[r²SCAN+rVV10] a-Si0.54Li0.3Al0.16O1.47 (remark: a learned potential made the glass): harmonic vibrational heat capacity per unit mass at 500 K = 1.10 kJ/(kg K), harmonic vibrational heat capacity per unit mass at 600 K = 1.17 kJ/(kg K)